BEEF-vdW on rescaled rev-vdW-DF2 geometries predicts that a substitutional As impurity at a lattice site 5.4 Å beneath the (100) surface of Cu (remark: the same calculation in rev-vdW-DF2 missed its lab check on pure metals) has a ΔE_sub (As from AsH3(g) − 3/2 H2(g), Cu to Cu(s)) of -0.51 eV.

rev-vdW-DF2 on r²SCAN+rVV10 geometries predicts that the reaction Si-O + CH3OH → Si-OCH3 + H-O of one molecule with one Si-O bond in glassy SiO2 (at one 1.64 Å bond picked for a low transition state, with the attacked Si bonded to 4 O, and the leaving O to 2 Si at an angle of 128° to the bond) (remark: not checked against measurements; a learned potential made the glass) has an encounter complex energy relative to the infinitely separated molecule and glass of -0.18 eV.